First-principles data

Ti2MnIr2NiAl2 (P-4m2), neutral Ir monovacancy (VIr) (site 1 of 2), 32-atom supercell by DFT-PBEsol -> mean outward shift of the defect site's first shell of neighbours -0.111 Å, largest shift of a host atom 0.164 Å
Ga3PAsSb (P3m1) by DFT-HSE06 -> computed widest gap near the Fermi level 0.394 eV, computed gap between filled and empty levels 0.394 eV